DFT results

Task: estimate the HSE result for triclinic Ti5Mn3Y3Ca5O24 (P1).
Answer: calculated band gap Eg 1.59 eV